Computed values

La2Ni3RhGe4 (space group C222, orthorhombic), Bi_Ge (site 1 of 3), 1 in 12 | optB88-vdW | density of states within about 0.4 eV of the Fermi energy 0.682 states/eV per atom
Cr3Mn3O8 (space group C2/m, monoclinic), Ta_Cr (site 1 of 2), 1 in 6 | r²SCAN (remark: not the ground state) | calculated ε(lowest unoccupied) − ε(highest occupied) 0.169 eV
RhCu2 (space group P-3m1, trigonal) | PBEsol | density of states within about 0.2 eV of the Fermi energy 0.796 states/eV per atom | Fermi-surface average of v_F 3.923 10⁵ m/s
CsReF6 (space group R-3, rhombohedral), (11-20) slab, 12.1 Å film | PBEsol | avg. NN distance r_NN 2.036 Å | film thickness measured between the outermost atomic centers 10.81 Å | closest atom–atom distance 1.865 Å